reaction of Si(OH)(CH₃)₃ with HF in water to give CH₄ and SiF(OH)(CH₃)₂, undissociated molecules at 1 mol/L in pure water, no explicit solvent
functional: ωB97M-V/SMD//B3LYP-D4
remark: checked against only a few measurements; the continuum hydrates HF too weakly
free-energy change ΔG from reactants to products at 25 °C: -148.8 kJ mol⁻¹
electronic reaction energy ΔE: -147.9 kJ mol⁻¹

aqueous reaction CH3C(O)OOH + H10OSi5 (SMILES O[SiH]1[SiH2][SiH2][SiH2][SiH2]1) → CH3COOH + H10O2Si5 (SMILES O[SiH]1O[SiH2][SiH2][SiH2][SiH2]1), undissociated molecules at 1 mol/L in pure water, no explicit solvent
functional: LC-ωPBE-D3(BJ)/SMD//B3LYP-D4
remark: checked against only a few measurements
free-energy change ΔG from reactants to products at 25 °C: -519.5 kJ mol⁻¹